Simulation summary

According to r²SCAN+rVV10, the reaction Mo(NtBu)2(NMe2)2 → Mo(NtBu)2(NMe2)* + NMe2* (Mo(NtBu)2(NMe2)2 = bis(tert-butylimido)bis(dimethylamido)molybdenum) on bare Mo(110) (1.54 nm² cell) (remark: this method missed its lab check on barriers) has an activation barrier (from the adsorbed state) of 0.64 eV and a transition-state energy (relative to the separated reactants) of -4.66 eV. At the r²SCAN+rVV10 level, the reaction Hf(NMe2)4 → Hf(NMe2)3* + NMe2* (Hf(NMe2)4 = tetrakis(dimethylamido)hafnium) on clean ruthenium (0001) surface (A = 1.01 nm² per cell) (remark: this method missed its lab check on barriers; crowded by its periodic images) shows an activation barrier (from the adsorbed state) of 0.80 eV and a transition-state energy (relative to the separated reactants) of -3.19 eV. At the rev-vdW-DF2//r²SCAN+rVV10 level, the reaction C4H7O* + H2 → butanal + H* at a full inhibitor layer of butanal (bound by butanal → C4H7O* + ½ H2; 4.0 per nm²) on clean tungsten (110) surface (A = 1.48 nm² per cell) (remark: r2SCAN+rVV10 missed its lab check on layers' densities and losses; a lower path may exist; the saddle may be that of another motion) shows an activation barrier (from the adsorbed state) of 1.14 eV and a transition-state energy (relative to the separated reactants) of 1.09 eV. At the rev-vdW-DF2//r²SCAN+rVV10 level, the reaction SiH2Cl* → SiHCl* + H* (decomposition of an adsorbed fragment; the group's H moves to a surface Si atom that is three or more bonds from its site, and its Si atom bonds to a surface Si atom that is two bonds from its site) at the two atoms of one dimer (Si-SiH2Cl and Si-Cl) on otherwise bare Si(001)-(2×1) with one Ge atom immediately beneath the site (A = 2.36 nm² per surface cell) (remark: r2SCAN+rVV10 missed its lab check on barriers; a bare dimer is flat rather than buckled in some state; a lower path may exist; a spin crossing wasn't calculated; its electronic state is in doubt) shows an activation barrier of 1.05 eV and a reverse barrier of 1.45 eV.